Calculated properties

When B2Nb5S2 (#64) is calculated with r2SCAN meta-GGA, the volume is 13.9 Å³ per atom.
We ran r2SCAN+rVV10 on BaCs2S4Th (#10) and found that its volume is 33.8 Å³ per atom.
When Ce3Pr2NdN6 (C2/m) is calculated with r2SCAN meta-GGA, the volume is 16.8 Å³ per atom.
When C15H20N2O3 (#9) is calculated with r2SCAN+rVV10, the volume is 8.5 Å³ per atom.
We ran r2SCAN meta-GGA on Li4InOsO6 (C2) and found that its volume is 9.8 Å³ per atom.
We ran r2SCAN meta-GGA on AgAlF6Mg (#163) and found that its volume is 12.9 Å³ per atom.
When Cs2SnSb2S6 (P-3) is calculated with r2SCAN+rVV10, the volume is 30.1 Å³ per atom.
We ran r2SCAN meta-GGA on BiCsF6Mg (#74) and found that its volume is 18.3 Å³ per atom.
We ran r2SCAN+rVV10 on C9H14N2O4Pt (#2) and found that its volume is 8.3 Å³ per atom.
We ran r2SCAN meta-GGA on Ba2In5Mg3 (#115) and found that its volume is 30.1 Å³ per atom.
When CdF6MoTl (#163) is calculated with r2SCAN+U, the volume is 18.8 Å³ per atom.
When Ca8MgPd2 (C2/m) is calculated with r2SCAN meta-GGA, the volume is 32.8 Å³ per atom.
When Pt4Sc5Zr (#123) is calculated with r2SCAN meta-GGA, the volume is 18.9 Å³ per atom.
When AlAu6Pd12 (#148) is calculated with r2SCAN meta-GGA, the volume is 15.6 Å³ per atom.
When U2PtSb4 (P-4m2) is calculated with r2SCAN+rVV10, the volume is 25.8 Å³ per atom.
When CoFeAlO4 (P4122) is calculated with r2SCAN+U, the volume is 10.1 Å³ per atom.
We ran r2SCAN meta-GGA on AlBaGe (#198) and found that its volume is 28.8 Å³ per atom.
We ran r2SCAN meta-GGA on V8Cr2Co (C2/m) and found that its volume is 12.5 Å³ per atom.
When Ag4Ba3 (#12) is calculated with r2SCAN meta-GGA, the volume is 33.7 Å³ per atom.
When AgLa4Pd3 (#25) is calculated with r2SCAN meta-GGA, the volume is 26.4 Å³ per atom.
When Si4TiZr (#38) is calculated with r2SCAN meta-GGA, the volume is 15.5 Å³ per atom.
When C17H16O4S (#9) is calculated with r2SCAN+rVV10, the volume is 9.7 Å³ per atom.
When Al2CuIr (#67) is calculated with r2SCAN meta-GGA, the volume is 13.3 Å³ per atom.
When Ca2MgPd3Sb4 (#115) is calculated with r2SCAN meta-GGA, the volume is 23.2 Å³ per atom.
We ran r2SCAN meta-GGA on Y2IrAuGa4 (Amm2) and found that its volume is 18.6 Å³ per atom.
We ran r2SCAN meta-GGA on Ce2MoN6Ta (#14) and found that its volume is 12.4 Å³ per atom.
We ran r2SCAN meta-GGA on InLa3Ru (#2) and found that its volume is 29.4 Å³ per atom.
When F3LiZn (#161) is calculated with r2SCAN meta-GGA, the volume is 10.2 Å³ per atom.
When F8Pd2Sr (#12) is calculated with r2SCAN meta-GGA, the volume is 15.1 Å³ per atom.
When Cs3Rb3MgF8 (R-3m) is calculated with r2SCAN meta-GGA, the volume is 23.8 Å³ per atom.
When GaHf5Sb3 (#193) is calculated with r2SCAN meta-GGA, the volume is 20.4 Å³ per atom.
When CsHgNaSe (#129) is calculated with r2SCAN+rVV10, the volume is 33.6 Å³ per atom.